Within WC, TiCo (R-3m) is found to have a density of states within about 0.2 eV of the Fermi level of 1.061 states/eV per atom and a mean Fermi velocity of 3.614 10⁵ m/s.